DFT results

Compound  Symmetry  Case  Functional  Result
CaPd₃Si₂  P6/mmm, hexagonal  -  PBEsol  average DOS within approximately ±0.2 eV of the Fermi level 0.542 states/eV per atom; polycrystalline shear modulus in the Voigt-Reuss-Hill approximation 56.06 GPa; Young's modulus (Voigt–Reuss–Hill average) 147.6 GPa; single-crystal elastic constant C11 180.4 GPa; single-crystal elastic constant C12 83.98 GPa; single-crystal elastic constant C13 110.5 GPa
Ni4Ag3  I4/mmm  -  r²SCAN  average DOS within approximately ±0.2 eV of the Fermi level 0.818 states/eV per atom; spin polarization near EF -61.84 %; polycrystalline shear modulus in the Voigt-Reuss-Hill approximation 48.40 GPa; Young's modulus (Voigt–Reuss–Hill average) 130.6 GPa; single-crystal elastic constant C11 225.7 GPa; single-crystal elastic constant C12 90.67 GPa
Cu3AsS4  P-43m  +1% uniaxial strain along [001]  r²SCAN+D4  average DOS within approximately ±0.2 eV of the Fermi level 0.274 states/eV per atom
In₃GaN₃Sb  P3m1, trigonal  on the lattice of In3AlN3Sb  SCAN+rVV10  average DOS within approximately ±0.2 eV of the Fermi level 0.202 states/eV per atom